First-principles data

Calculations on the reaction CH3N* → CH3* + N* on Si-terminated TiSi(210) (axes b < c < a) with rev-vdW-DF2 yield a TS C···N distance (bond cleavage) of 2.15 Å, a magnitude of the imaginary frequency at the transition state in the rigid-slab approximation of 425 1/cm, a transition-state net Bader charge of the adsorbate of -1.63 e and a zero-point energy correction to the forward activation energy of -0.12 eV. With rev-vdW-DF2, we obtain for the reaction CN* → C* + N* on N/Ti-terminated TiN(100) (remark: a much lower path may exist) a TS C···N distance (bond cleavage) of 2.25 Å, a magnitude of the imaginary frequency at the transition state in the rigid-slab approximation of 381 1/cm, a transition-state net Bader charge of the adsorbate of -0.88 e and a zero-point energy correction to the forward activation energy of -0.04 eV. With rev-vdW-DF2, we obtain for the reaction iPr-amd* → CH3CH(CH3)NCCH3* + CH3CH(CH3)N* on Al-terminated θ-CuAl2(001) (iPr-amd: N,N'-diisopropylacetamidinate) a TS C···N distance (bond cleavage) of 1.96 Å, a magnitude of the imaginary frequency at the transition state in the rigid-slab approximation of 266 1/cm, a transition-state net Bader charge of the adsorbate of -2.39 e and a zero-point energy correction to the forward activation energy of -0.11 eV. Calculations on CHNH2* dissociation into NH2* and CH* on Ru(0001) with rev-vdW-DF2 yield a TS C···N distance (bond cleavage) of 1.98 Å, a magnitude of the imaginary frequency at the transition state in the rigid-slab approximation of 422 1/cm, a transition-state net Bader charge of the adsorbate of -0.54 e and a zero-point energy correction to the forward activation energy of -0.12 eV. With rev-vdW-DF2, we obtain for CH2NH2* dissociation into CH2* and NH2* on Ir(111) a TS C···N distance (bond cleavage) of 2.01 Å, a magnitude of the imaginary frequency at the transition state in the rigid-slab approximation of 442 1/cm, a transition-state net Bader charge of the adsorbate of -0.15 e and a zero-point energy correction to the forward activation energy of -0.16 eV. With rev-vdW-DF2, we obtain for the elementary step CHNH2* → NH2* + CH* over (Ni,Si)-terminated NiSi(010) indexed with b < a < c a TS C···N distance (bond cleavage) of 2.22 Å, a magnitude of the imaginary frequency at the transition state in the rigid-slab approximation of 289 1/cm, a transition-state net Bader charge of the adsorbate of -1.40 e and a zero-point energy correction to the forward activation energy of -0.13 eV. Calculations on the reaction CH2NH2* → CH2* + NH2* on Mo/Si-terminated tetragonal MoSi2(110) with rev-vdW-DF2 yield a TS C···N distance (bond cleavage) of 2.24 Å, a magnitude of the imaginary frequency at the transition state in the rigid-slab approximation of 345 1/cm, a transition-state net Bader charge of the adsorbate of -0.88 e and a zero-point energy correction to the forward activation energy of -0.15 eV. With rev-vdW-DF2, we obtain for CH2NH(ads) → CH2(ads) + NH(ads) on ZrSi2(021) (Si termination, axis order c < a < b) a TS C···N distance (bond cleavage) of 1.75 Å, a magnitude of the imaginary frequency at the transition state in the rigid-slab approximation of 394 1/cm, a transition-state net Bader charge of the adsorbate of -1.42 e and a zero-point energy correction to the forward activation energy of -0.10 eV. Calculations on CH2NH* dissociation into CH2* and NH* on Ni(111) with rev-vdW-DF2 yield a TS C···N distance (bond cleavage) of 1.87 Å, a magnitude of the imaginary frequency at the transition state in the rigid-slab approximation of 553 1/cm, a transition-state net Bader charge of the adsorbate of -0.73 e and a zero-point energy correction to the forward activation energy of -0.09 eV. With rev-vdW-DF2, we obtain for the reaction HCN* → CH* + N* on Al/Co-terminated CoAl(110) a TS C···N distance (bond cleavage) of 1.96 Å, a magnitude of the imaginary frequency at the transition state in the rigid-slab approximation of 388 1/cm, a transition-state net Bader charge of the adsorbate of -2.11 e and a zero-point energy correction to the forward activation energy of -0.07 eV. Calculations on the reaction CH3C(N)(O)N* → CH3C(O)N* + N* on Cu(111) with rev-vdW-DF2 yield a TS C···N distance (bond cleavage) of 1.78 Å, a magnitude of the imaginary frequency at the transition state in the rigid-slab approximation of 351 1/cm, a transition-state net Bader charge of the adsorbate of -1.75 e and a zero-point energy correction to the forward activation energy of -0.02 eV. Calculations on the elementary step CH3N* → CH3* + N* at the Al/Ni-terminated (110) surface of NiAl with rev-vdW-DF2 yield a TS C···N distance (bond cleavage) of 2.05 Å, a magnitude of the imaginary frequency at the transition state in the rigid-slab approximation of 518 1/cm, a transition-state net Bader charge of the adsorbate of -1.57 e and a zero-point energy correction to the forward activation energy of -0.12 eV. Calculations on HCN* → CH* + N* on Rh(111) already carrying 2.0 × 10¹⁴ CN/cm² (slab area 1.01 × 10⁻¹⁴ cm² per cell) with rev-vdW-DF2 yield a TS C···N distance (bond cleavage) of 1.80 Å, a magnitude of the imaginary frequency at the transition state in the rigid-slab approximation of 385 1/cm, a transition-state net Bader charge of the adsorbate of -0.73 e and a zero-point energy correction to the forward activation energy of -0.05 eV. With rev-vdW-DF2, we obtain for the decomposition of surface-bound CH3NCH2 to surface-bound CH3N and CH2 on silicon-terminated CoSi2(111) a TS C···N distance (bond cleavage) of 2.10 Å, a magnitude of the imaginary frequency at the transition state in the rigid-slab approximation of 270 1/cm, a transition-state net Bader charge of the adsorbate of -1.56 e and a zero-point energy correction to the forward activation energy of -0.10 eV. With rev-vdW-DF2, we obtain for the surface reaction CH3NH2(a) → CH3(a) + NH2(a) over Si-terminated PtSi(011) (axes b < a < c) a TS C···N distance (bond cleavage) of 2.29 Å, a magnitude of the imaginary frequency at the transition state in the rigid-slab approximation of 440 1/cm, a transition-state net Bader charge of the adsorbate of -0.40 e and a zero-point energy correction to the forward activation energy of -0.17 eV. Calculations on the surface reaction CH3NC(CH2)NCH3(a) → CH3NCCH2(a) + CH3N(a) over Si-terminated IrSi(011) (axes b < a < c) with rev-vdW-DF2 yield a TS C···N distance (bond cleavage) of 2.22 Å, a magnitude of the imaginary frequency at the transition state in the rigid-slab approximation of 201 1/cm, a transition-state net Bader charge of the adsorbate of -1.62 e and a zero-point energy correction to the forward activation energy of -0.10 eV. With rev-vdW-DF2, we obtain for the decomposition of surface-bound CH3NH to surface-bound CH3 and NH on silicon-terminated NiSi2(111) a TS C···N distance (bond cleavage) of 2.18 Å, a magnitude of the imaginary frequency at the transition state in the rigid-slab approximation of 493 1/cm, a transition-state net Bader charge of the adsorbate of -0.94 e and a zero-point energy correction to the forward activation energy of -0.11 eV. Calculations on CNH_ads → NH_ads + C_ads on TiSi2(131) (C54 structure, Si/Ti termination, a < b < c) with rev-vdW-DF2 yield a TS C···N distance (bond cleavage) of 2.17 Å, a magnitude of the imaginary frequency at the transition state in the rigid-slab approximation of 437 1/cm, a transition-state net Bader charge of the adsorbate of -2.70 e and a zero-point energy correction to the forward activation energy of -0.09 eV. Calculations on the reaction CN* → C* + N* on Si-terminated MnP-type RhSi(011) (axes b < a < c) with rev-vdW-DF2 (remark: the barrier may be too low, as DFT didn't follow the whole path) yield a TS C···N distance (bond cleavage) of 2.20 Å, a magnitude of the imaginary frequency at the transition state in the rigid-slab approximation of 179 1/cm, a transition-state net Bader charge of the adsorbate of -1.91 e and a zero-point energy correction to the forward activation energy of -0.06 eV. Calculations on the decomposition of surface-bound CHNH to surface-bound CH and NH on silicon-terminated Mo3Si(110) with rev-vdW-DF2 yield a TS C···N distance (bond cleavage) of 1.99 Å, a magnitude of the imaginary frequency at the transition state in the rigid-slab approximation of 513 1/cm, a transition-state net Bader charge of the adsorbate of -1.89 e and a zero-point energy correction to the forward activation energy of -0.09 eV. Calculations on the reaction CH2NH* → CH2* + NH* on Ni-terminated δ-Ni2Si(100) (axes b < a < c) with rev-vdW-DF2 yield a TS C···N distance (bond cleavage) of 2.18 Å, a magnitude of the imaginary frequency at the transition state in the rigid-slab approximation of 329 1/cm, a transition-state net Bader charge of the adsorbate of -1.13 e and a zero-point energy correction to the forward activation energy of -0.12 eV. With rev-vdW-DF2, we obtain for the decomposition of surface-bound CH2NCH to surface-bound CH2N and CH on silicon-terminated TaSi2(10-12) (remark: the surface itself rearranges; the barrier may be far too high, as the path may not begin at the reactant's lowest pose) a TS C···N distance (bond cleavage) of 1.85 Å, a magnitude of the imaginary frequency at the transition state in the rigid-slab approximation of 575 1/cm, a transition-state net Bader charge of the adsorbate of -2.37 e and a zero-point energy correction to the forward activation energy of -0.08 eV. Calculations on the decomposition of surface-bound CH2NH2 to surface-bound CH2 and NH2 on aluminum-terminated RuAl(100) with rev-vdW-DF2 (remark: a stray imaginary mode, so a lower structure may lie near) yield a TS C···N distance (bond cleavage) of 2.85 Å, a magnitude of the imaginary frequency at the transition state in the rigid-slab approximation of 176 1/cm, a transition-state net Bader charge of the adsorbate of -1.52 e and a zero-point energy correction to the forward activation energy of -0.23 eV. With rev-vdW-DF2, we obtain for breakdown of CH3N(C)CH3 already adsorbed on Al/Rh-terminated RhAl(110) into N(CH3)2* and adsorbed C a TS C···N distance (bond cleavage) of 2.51 Å, a magnitude of the imaginary frequency at the transition state in the rigid-slab approximation of 81 1/cm, a transition-state net Bader charge of the adsorbate of -1.18 e and a zero-point energy correction to the forward activation energy of -0.09 eV.